Calculated properties

Task: estimate the HSE06 ΔSCF on r2SCAN+rVV10 geometries result for a surface F atom (bonded to Si, and to Ta of the adsorbate; 0.5 Å below the adsorbate-free surface's top heavy atom) beside intact adsorbed TaCl5 on α-cristobalite SiO2(101) with 4.9 F per nm² (coverage 0.61 per nm²) (remark: its lab check passed, but had no case like this).
Answer: binding energy Eb of the fluorine 1s level with respect to the vacuum level of the surface without adsorbates (calibrated to one measured line) 693.74 eV

Q: What does PBEsol ΔSCF on r2SCAN+rVV10 geometries give for an F atom (in FN; bonded to N) of reacted NF3 (split into FN (on Cu) and 2 × F (on Cu)) on adsorbate-free Cu(100) (θ = 0.99 nm⁻²) (remark: its lab check passed, but had no case like this; other products may be lower)?
A: The F 1s core-level binding energy relative to EF (calibrated against one experimental peak) is 683.73 eV.

Task: estimate the r2SCAN ΔSCF on HSE06 geometries result for an added F atom (bonded to 1 Ge at 1.73 Å; 2.5 Å into the amorphous GeO2 from the interface) at a Ge dangling bond (backed by two O and one Ge) with added F (charge 0; 1.7 Å into the amorphous GeO2 from the interface) in a stack of structural model 2 of GeO₂ on (001)-oriented Ge (remark: atoms' shifts narrowly missed their lab check; one small model of the interface).
Answer: F 1s peak position in binding energy (zero at the Ge VBM, one-point experimental calibration) 684.47 eV

Q: What does HSE06 ΔSCF on r2SCAN+rVV10 geometries give for an F atom (in ClF; bonded to Cl) of reacted ClF3 (split into ClF (on O) and 2 × F (on Hf)) on pristine (001) facet of m-HfO₂ (θ = 0.95 nm⁻²) (remark: its lab check passed, but had no case like this; the surface is metastable, as it has a lower form; other products may be lower; less sure, as electrons probably drifted into a level that the hole pulls down)?
A: The binding energy Eb of the fluorine 1s level with respect to the vacuum level of the surface without adsorbates (calibrated to one measured line) is 689.89 eV.

Q: What does r2SCAN ΔSCF on r2SCAN+rVV10 geometries give for an F atom (in F3S, which has no bond to the surface; bonded to S; F-S 1.68 Å) of reacted SF6 (split into F3S (with no bond to the surface) and 3 × F (on Al)) on adsorbate-free Al(111) (θ = 0.91 nm⁻²) (remark: its lab check passed, but had no case like this; other products may be lower; a charge-transfer final state, so the main line may lie higher)?
A: The F 1s core-level binding energy relative to EF (calibrated against one experimental peak) is 684.05 eV.

Task: estimate the HSE06 ΔSCF on r2SCAN+rVV10 geometries result for an F atom (in F4Mo; bonded to Mo; F-Mo 1.85 Å; one of 2 alike) of reacted MoF6 (split into F4MoO (with O from the slab, on O and Ti) and 2 × F (on Ti)) on clean rutile TiO₂(110) (θ = 0.87 nm⁻²) (remark: its lab check passed, but had no case like this; other products may be lower).
Answer: binding energy Eb of the fluorine 1s level with respect to the vacuum level of the surface without adsorbates (calibrated to one measured line) 690.11 eV

Task: estimate the PBEsol ΔSCF on r2SCAN+rVV10 geometries result for an F atom (bonded to Pt of the surface; F-surface Pt 2.03 Å) of reacted ClF3 (split into ClF (on Pt) and 2 × F (on Pt)) on adsorbate-free Pt(111) (θ = 0.94 nm⁻²) (remark: its lab check passed, but had no case like this; other products may be lower).
Answer: F 1s core-level binding energy relative to EF (calibrated against one experimental peak) 682.13 eV

Task: estimate the HSE06 ΔSCF on r2SCAN+rVV10 geometries result for an F atom (in F4W; bonded to W; accepting an H bond from O; one of 3 alike) of the adsorbed product of the step O-H* + O-WF5* → (O)2WF4* + HF (earlier: WF6 binds at O-H and loses F as HF) on OH-terminated amorphous InGaZnO₄ (6.9 OH nm⁻²) (θ = 0.86 nm⁻²) (remark: its lab check passed, but had no case like this; one small patch, and a learned potential made the glass; the surface is metastable, as it has a lower form; the product may have lower forms).
Answer: binding energy Eb of the fluorine 1s level with respect to the vacuum level of the surface without adsorbates (calibrated to one measured line) 690.00 eV

Q: What does r2SCAN ΔSCF on r2SCAN+rVV10 geometries give for an F atom (in C5HF6O2; bonded to C; one of 6 alike) of reacted hexafluoroacetylacetone (enol) (split into C5HF6O2 (on Ta) and H (on Ta)) on bare θ-TaN(0001), ending in Ta (θ = 1.12 nm⁻²) (remark: its lab check passed, but had no case like this; the surface is metastable, as it has a lower form; other products may be lower)?
A: The F 1s core-level binding energy relative to EF (calibrated against one experimental peak) is 687.12 eV.

Q: What does PBEsol ΔSCF on r2SCAN+rVV10 geometries give for an F atom (in FN; bonded to N) of reacted NF3 (split into FN (on Ge and Si), F (on Si) and F (on Ge)) on bare Si0.5Ge0.5(100), with buckled dimers (p(2×2)) (coverage 0.82 per nm²) (remark: one random arrangement of the alloy; other products may be lower; less sure, as electrons probably drifted into a level that the hole pulls down)?
A: The binding energy Eb of the fluorine 1s level with respect to the vacuum level of the surface without adsorbates (calibrated to one measured line) is 689.47 eV.

Q: What does RPBE ΔSCF on r2SCAN+rVV10 geometries give for an F atom (in F5W; bonded to W) of the adsorbed product of the step WF6 → WF5* + F* on adsorbate-free Co(0001) (θ = 1.19 nm⁻²) (remark: its lab check passed, but had no case like this; the product may have lower forms)?
A: The F 1s core-level binding energy relative to EF (calibrated against one experimental peak) is 684.34 eV.

Task: estimate the HSE06 ΔSCF on r2SCAN+rVV10 geometries result for a surface F atom (bonded to Al of the adsorbate; accepting an H bond from N; 1.5 Å above the adsorbate-free surface's top heavy atom) beside reacted AlEt3 (split into C4H10AlF (with F from the slab, on F) and C2H5 (on Si)) on (0001)-oriented β-Si₃N₄ with 6.0 F per nm² and 6.0 NH per nm² (θ = 0.67 nm⁻²) (remark: its lab check passed, but had no case like this; other products may be lower).
Answer: binding energy Eb of the fluorine 1s level with respect to the vacuum level of the surface without adsorbates (calibrated to one measured line) 689.99 eV

Q: What does PBEsol ΔSCF on r2SCAN+rVV10 geometries give for an F atom (in CF2; bonded to C; one of 2 alike) of reacted CF2 (inserted into a surface Si-Si bond) on F-terminated Si(100)-(2×1) (one F per dimer atom) (θ = 0.85 nm⁻²) (remark: other products may be lower)?
A: The binding energy Eb of the fluorine 1s level with respect to the vacuum level of the surface without adsorbates (calibrated to one measured line) is 692.11 eV.

Task: estimate the r2SCAN ΔSCF on r2SCAN+rVV10 geometries result for an F atom (bonded to Xe, and to Zr of the surface) of intact adsorbed XeF2 on pristine (1̄11) facet of m-ZrO₂ (θ = 0.75 nm⁻²) (remark: its lab check passed, but had no case like this; at best metastable, as a reacted form is lower; less sure, as electrons probably drifted into a level that the hole pulls down).
Answer: binding energy Eb of the fluorine 1s level with respect to the vacuum level of the surface without adsorbates (calibrated to one measured line) 690.38 eV

Task: estimate the PBEsol ΔSCF on r2SCAN geometries result for an added F atom (bonded to 2 Zr at 2.05 to 2.13 Å with an angle of 133°; 2.4 Å into the orthorhombic Hf0.5Zr0.5O2 from the electrode's outer plane that the polarization points towards) at F on O's site (2.4 Å into the orthorhombic Hf0.5Zr0.5O2 from the electrode's outer plane that the polarization points towards) in a stack of metal–insulator–metal stack of o-Hf₀.₅Zr₀.₅O₂ and two W(001) contacts, enriched in oxygen by 6.0 atoms per nm² (remark: atoms' shifts narrowly missed their lab check; one small model of the interface; the stack has a lower, rebuilt form; the oxide's binding energies are probably too high).
Answer: F 1s BE (vs. EF, calibrated to one measured line) 685.50 eV

Q: What does PBEsol ΔSCF on r2SCAN+rVV10 geometries give for an F atom (bonded to 2 La of the surface) of reacted F2 (split into 2 × F (on La)) on hexagonal La₂O₃ with a bare (0001) surface (θ = 0.83 nm⁻²) (remark: its lab check passed, but had no case like this; other products may be lower; a little less sure, as it converged slowly)?
A: The binding energy Eb of the fluorine 1s level with respect to the vacuum level of the surface without adsorbates (calibrated to one measured line) is 688.30 eV.

Task: estimate the PBEsol ΔSCF on r2SCAN+rVV10 geometries result for an F atom (in F5W; bonded to W, and to Al of the surface; F-W 2.12 Å, F-surface Al 1.78 Å) of reacted WF6 (split into F5W (on Al and O) and F (on Al)) on clean a-Al₂O₃ slab (θ = 0.90 nm⁻²) (remark: its lab check passed, but had no case like this; one small patch, and a learned potential made the glass; other products may be lower; less sure, as electrons probably drifted into a level that the hole pulls down).
Answer: binding energy Eb of the fluorine 1s level with respect to the vacuum level of the surface without adsorbates (calibrated to one measured line) 692.58 eV

Q: What does HSE06 ΔSCF on r2SCAN+rVV10 geometries give for an F atom (in F5W; bonded to W, and to Ga of the surface; F-W 2.06 Å, F-surface Ga 1.90 Å) of reacted WF6 (split into F5W (on Ga and O) and F (on Ga)) on pristine β-Ga₂O₃(010) (θ = 0.73 nm⁻²) (remark: its lab check passed, but had no case like this; the surface is metastable, as it has a lower form; other products may be lower)?
A: The binding energy Eb of the fluorine 1s level with respect to the vacuum level of the surface without adsorbates (calibrated to one measured line) is 691.32 eV.

Task: estimate the RPBE ΔSCF on r2SCAN+rVV10 geometries result for an F atom (bonded to S; one of 3 alike) of intact adsorbed SF4 on bare NiSi(010), in the setting Pnma, whose b is the shortest axis (coverage 0.89 per nm²) (remark: its lab check passed, but had no case like this; the thin slab distorts; the surface is metastable, as it has a lower form; at best metastable, as a reacted form is lower).
Answer: F 1s core-level binding energy relative to EF (calibrated against one experimental peak) 685.00 eV

Q: What does r2SCAN ΔSCF on r2SCAN+rVV10 geometries give for an F atom (bonded to C; one of 3 alike) of intact adsorbed CF3COOH on adsorbate-free W(110) (θ = 0.88 nm⁻²) (remark: its lab check passed, but had no case like this)?
A: The F 1s core-level binding energy relative to EF (calibrated against one experimental peak) is 687.73 eV.

Q: What does PBEsol ΔSCF on HSE06 geometries give for an added F atom (bonded to 2 Hf at 2.07 to 2.24 Å with an angle of 139°; 0.3 Å into the amorphous SiO2 from the interface) at an O vacancy with added 2 F (charge 0; 0.8 Å into the amorphous HfO2 from the interface) in a stack of amorphous HfO₂/amorphous SiO₂ heterostructure (remark: atoms' shifts narrowly missed their lab check; one small model of the interface; includes a wider rearrangement of the stack)?
A: The F 1s core level to amorphous HfO₂ VBM energy separation (calibrated to one measured peak) is 683.09 eV.

Task: estimate the HSE06 ΔSCF on r2SCAN+rVV10 geometries result for an F atom (bonded to Al of the surface; the higher in binding energy of 2 such) of reacted hexafluorobutadiene (split into 3 × F (on Al) and C4F3 (on Al and N)) on bare AlN(10-10) (coverage 1.08 per nm²) (remark: its lab check passed, but had no case like this; other products may be lower).
Answer: binding energy Eb of the fluorine 1s level with respect to the vacuum level of the surface without adsorbates (calibrated to one measured line) 689.07 eV

Q: What does PBEsol ΔSCF on r2SCAN+rVV10 geometries give for an F atom (bonded to C; one of 6 alike) of intact adsorbed hexafluoroacetylacetone (enol) on bare InP(110) surface (θ = 0.68 nm⁻²) (remark: its lab check passed, but had no case like this)?
A: The binding energy Eb of the fluorine 1s level with respect to the vacuum level of the surface without adsorbates (calibrated to one measured line) is 692.57 eV.